Task: estimate the DFT (r2SCAN) result for FeCo10B3 (Fm-3m).
Answer: K0 224 GPa

Q: What does DFT (r2SCAN) give for ZnGaAsS (#160)?
A: The K0 is 74 GPa.

Q: What does DFT-PBEsol give for Ag3Hg2In (#13)?
A: The K0 is 89 GPa.

Q: What does r2SCAN+rVV10 give for Rb4Pd (#164)?
A: The K0 is 5 GPa.

Q: What does r2SCAN+rVV10 give for InS (R-3m)?
A: The K0 is 32 GPa.

Q: What does DFT (r2SCAN) give for Cu2GeO3 (P-1)?
A: The K0 is 113 GPa.

Q: What does DFT (r2SCAN) give for La3Pd2O6 (#139)?
A: The K0 is 139 GPa.

Q: What does r2SCAN+U give for SrMn2O3 (#36)?
A: The K0 is 95 GPa.

Task: estimate the r2SCAN+rVV10 result for Li3ScTiV3Co5Ge5 (#8).
Answer: K0 162 GPa

Q: What does r2SCAN+U give for Ta3V5O20 (#1)?
A: The K0 is 56 GPa.

Task: estimate the r2SCAN+rVV10 result for rhombohedral graphite (carbon).
Answer: K0 164 GPa
When C (diamond, Fd-3m) is measured, the bulk modulus is 420 GPa (single crystal).

Q: What does DFT-PBEsol give for LiAl3Si6 (#51)?
A: The K0 is 82 GPa.

Q: What does DFT-PBEsol give for zinc-blende AlAs (F-43m)?
A: The K0 is 72 GPa.
Experiment gives it a bulk modulus of 77 GPa (zincblende).

Q: What does DFT (r2SCAN) give for Sc2GeSiO2 (#115)?
A: The K0 is 111 GPa.

Q: What does DFT (r2SCAN) give for gallium borate (#63)?
A: The K0 is 186 GPa.

Q: What does DFT (r2SCAN) give for Y5Zn2Bi (#140)?
A: The K0 is 58 GPa.

Q: What does r2SCAN+D4 give for Sb4Te3 (#166)?
A: The K0 is 32 GPa.

Task: estimate the DFT (r2SCAN) result for Fe3Co2Ir3 (#99).
Answer: K0 234 GPa

Q: What does r2SCAN+U give for Cs3CuO3 (#14)?
A: The K0 is 31 GPa.

Q: What does DFT (r2SCAN) give for LiVSe2 (#194)?
A: The K0 is 51 GPa.

Q: What does DFT (r2SCAN) give for Mg5Ag2P4 (#121)?
A: The K0 is 66 GPa.

Task: estimate the DFT (r2SCAN) result for Li3NiIr5Zn (Amm2).
Answer: K0 193 GPa

Q: What does DFT (r2SCAN) give for YBiHf2O7 (#9)?
A: The K0 is 90 GPa.

Task: estimate the DFT (r2SCAN) result for LiFeSi2 (#225).
Answer: K0 154 GPa